Simulation summary

When the band of the bend of SiH bonded to Cl and two Si (mixed with the wag of SiH2 bonded to two Si; the lower in wavenumber of 2 such; one mode per cell) at the reacting site before the step Cl* + H* → HCl(g) (with both atoms from the first of two neighbouring top atoms that aren't dimerised (SiH-Cl and SiH-H); each site atom also has an outer H) on Si(001)-(2×1) surface terminated with hydrogen except at the reaction site (2.4 nm² cell) is calculated with r²SCAN+rVV10, the harmonic wavenumber is 648 cm-1 and the harmonic wavenumber with D in place of H is 483 cm-1.

We ran rev-vdW-DF2 on the band of the O-H stretch of hydrogen-bonded OH bonded to Hf and Si (one mode per cell) at the reacting site before the step O-HfCl3* + NH3 → O-HfCl2(NH2)* + HCl (earlier: HfCl4 binds at O-H and loses Cl as HCl) on α-cristobalite SiO2(101) with 4.9 single silanols per nm² (1.6 nm² cell) (remark: such values missed their lab check in r2SCAN+rVV10) and found that its harmonic wavenumber is 3392 cm-1.